With DFT-PBEsol, we obtain for an atomically thin sheet of TiCrBr$_{3}$Cl$_{3}$ a mean nearest-neighbour distance of 2.384 Å, a distance between the outermost atomic planes of 3.014 Å, a unit-cell edge length a of 6.179 Å, a unit-cell parameter b of 6.188 Å, an average distance d$_{avg}$ from Cl to the 2 nearest atoms of 2.364 Å and an average distance d$_{avg}$ from Br to the 2 nearest atoms of 2.530 Å.
Calculations on the (100) surface of Ga$_{2}$AlAs$_{3}$ [Imm2, no. 44] (4.0 Å film) with DFT-PBEsol yield a mean nearest-neighbour distance of 2.407 Å, a geometric slab thickness excluding atomic radii of 2.535 Å and a separation of the closest pair of atoms of 2.407 Å.
With DFT-r2SCAN, we obtain for the (11$\bar{2}$0) surface of tr3-CaSi$_{2}$ (5.7 Å film) a mean nearest-neighbour distance of 2.496 Å, a geometric slab thickness excluding atomic radii of 3.627 Å and a separation of the closest pair of atoms of 2.299 Å.
With DFT-PBEsol, we obtain for the (11$\bar{2}$0) surface of Ti$_{2}$NO [R$\bar{3}$m, no. 166] (7.5 Å film) a mean nearest-neighbour distance of 2.024 Å, a geometric slab thickness excluding atomic radii of 6.095 Å and a separation of the closest pair of atoms of 2.001 Å.
With DFT-r2SCAN, we obtain for the (110) surface of CrTaO$_{4}$ [I4$_{1}$md, no. 109] (4.6 Å film) a mean nearest-neighbour distance of 1.867 Å, a geometric slab thickness excluding atomic radii of 4.227 Å and a separation of the closest pair of atoms of 1.845 Å.
Calculations on the (110) surface of HfMoN$_{2}$O$_{2}$ [C2/m, no. 12] (11.2 Å film) with DFT-r2SCAN yield a mean nearest-neighbour distance of 1.863 Å, a geometric slab thickness excluding atomic radii of 10.46 Å and a separation of the closest pair of atoms of 1.701 Å.
With r²SCAN+D3(BJ), we obtain for an atomically thin sheet of Hf$_{3}$S$_{2}$Se$_{2}$Te$_{2}$ [C2/m, no. 12] (1 layer) a mean nearest-neighbour distance of 2.630 Å, a distance between the outermost atomic planes of 3.773 Å, a unit-cell edge length a of 3.772 Å and a unit-cell parameter b of 19.57 Å.
Calculations on the (100) surface of Hf$_{2}$Zr$_{4}$C$_{3}$N$_{3}$ [C2/m, no. 12] (14.7 Å film) with DFT-PBE yield a mean nearest-neighbour distance of 2.229 Å, a geometric slab thickness excluding atomic radii of 13.06 Å and a separation of the closest pair of atoms of 2.132 Å.
Calculations on the (001) surface of α-Fe (4.2 Å film) with DFT-PBEsol yield a mean nearest-neighbour distance of 2.407 Å, a geometric slab thickness excluding atomic radii of 2.763 Å and a separation of the closest pair of atoms of 2.407 Å.
Calculations on the (010) surface of BeZn2S2Te [Imm2] (7.8 Å film) with DFT-r2SCAN yield a mean nearest-neighbour distance of 2.267 Å, a geometric slab thickness excluding atomic radii of 6.254 Å and a separation of the closest pair of atoms of 2.127 Å.
Calculations on a sheet of CuFeCl4 [C2/m] (1 layer) with rev-vdW-DF2 yield a mean nearest-neighbour distance of 2.392 Å, a distance between the outermost atomic planes of 2.901 Å, a unit-cell edge length a of 3.431 Å and a unit-cell parameter b of 6.339 Å.
With DFT-PBE, we obtain for a thin (11$\bar{2}$0)-oriented layer of NbN (about 9 Å thick, with In for the outermost Nb) a mean nearest-neighbour distance of 2.144 Å, a distance between the outermost atomic planes of 8.761 Å and a substituent–host NN distance in the slab of 2.360 Å.